Simulation summary

r2SCANh gives rhombohedral BaCaCd2P4Sn2 (R3m, rhombohedral) a calculated Eg^dir of 0.59 eV, a theoretical density of 5.05 g cm⁻³ and an energy relative to competing phases of 34 meV atom⁻¹.
hybrid DFT (HSE06) predicts that monoclinic Ca2FGa2InO12Si3 (P2_1/m, monoclinic) has a calculated Eg^dir of 5.59 eV.
hybrid DFT (HSE06) predicts that Ga3OCl5 (P21/c) has a calculated Eg^dir of 5.09 eV.
DFT (r2SCAN) predicts that tetragonal Be2CdHgTe4 (I-42m, tetragonal) has a calculated Eg^dir of 1.56 eV.